First-principles data

PuGa2 (space group P6/mmm)
functional: rev-vdW-DF2
near-Fermi-level density of states (DOS, window half-width ≈ 0.2 eV): 1.907 states/eV per atom
mean magnitude of the group velocity on the Fermi surface: 1.501 10⁵ m/s
spin polarisation near the Fermi level: 67.14 %
maximum spin magnetic moment on a single atom: 5.226 μB

In6GaBi (space group P4/mmm)
functional: r2SCAN meta-GGA
near-Fermi-level density of states (DOS, window half-width ≈ 0.2 eV): 0.444 states/eV per atom